First-principles data

Within rev-vdW-DF2, the reaction Zr(CH3)(Cp)* → Zr(CH3)* + (Cp)* on Si-terminated ZrSi2(021) (axes c < a < b) is found to have a Zr-C distance in the transition state (breaking bond) of 2.74 Å, a magnitude of the transition state's imaginary frequency (rigid slab) of 19 cm-1, a net Bader charge on the adsorbate in the transition state of 0.51 e and a zero-point correction to the forward barrier of -0.11 eV.